Calculated properties

| Crystal | Symmetry | Theory | Remark | Density of electronic states g(E) within roughly 0.4 eV on either side of the Fermi level [states/eV per atom] |
|---|---|---|---|---|
| Pb4GeSi7 | No. 156 | LDA | doubtful: the cell's symmetry or starting geometry may have kept it from a lower structure | 0.425 |